First-principles data

| compound | space group | system | theory | remark | result |
|---|---|---|---|---|---|
| AlPSiS | P3m1 | on the lattice of AlAsSiS | HSE06+D3(BJ) | - | theoretical band gap 1.8 eV |
| Sr3CuAg2As3 | R32 | at 4 GPa | DFT (PBEsol) | without LO-TO splitting | highest zone-center phonon frequency 248 cm-1 |
| Cs2CaH2F2 | I4/mmm | at 2 GPa | DFT (r2SCAN) | - | volume 21 Å³/atom |
| ordered PtSe0.75S0.25 | I-42m | - | DFT (r2SCAN) | - | formation energy -0.4 eV/atom |